Rb3MgH5 in I4/mcm, tetragonal, Mg-site Bi, 1 out of 4
functional: r²SCAN+D4
total spin magnetic moment of the cell: 1 Bohr magnetons
maximum spin magnetic moment on a single atom: 0.257 Bohr magnetons

Sr2CoTaO6 in Fm-3m, Mn substituting for Co, 1 in 4
functional: AM05+U
remark: doubtful: the moment doesn't fit the electron count, so bands are partly filled on this k-mesh
total spin magnetic moment of the cell: 14.55 Bohr magnetons
maximum spin magnetic moment on a single atom: 3.322 Bohr magnetons

ilmenite NiTiO3 in R-3, P substituting for O, 1 in 24
functional: N12
remark: not the ground state; doubtful: the moment doesn't fit the electron count, so bands are partly filled on this k-mesh
total spin magnetic moment of the cell: 14.78 Bohr magnetons
maximum spin magnetic moment on a single atom: 1.467 Bohr magnetons

AgCNS in Pnnm, orthorhombic, N-site Se, 1 out of 8
functional: r²SCAN+D3(BJ)
total spin magnetic moment of the cell: 1 Bohr magnetons
maximum spin magnetic moment on a single atom: 0.373 Bohr magnetons

YH2Cl in P6/mmm, neutral Cl vacancy, 32-atom cell
functional: hybrid DFT (HSE06)
remark: doubtful
total spin magnetic moment of the cell: 0.000 Bohr magnetons
maximum spin magnetic moment on a single atom: 0.000 Bohr magnetons

Mg3Cd2Zn2O7 in Cm, Ni substituting for Zn (site 1 of 2), 1 in 6
functional: DFT (r2SCAN)
total spin magnetic moment of the cell: 2 Bohr magnetons
maximum spin magnetic moment on a single atom: 1.644 Bohr magnetons

CsBeBr3 in Cmc2_1, orthorhombic, Br-site S (next to 2 Be), 1 out of 18
functional: GAM
total spin magnetic moment of the cell: 1 Bohr magnetons
maximum spin magnetic moment on a single atom: 0.486 Bohr magnetons

Mn2GeBr6 in C2/m, Cr substituting for Mn, 1 in 8
functional: r²SCAN+rVV10
total spin magnetic moment of the cell: 39 Bohr magnetons
maximum spin magnetic moment on a single atom: 4.608 Bohr magnetons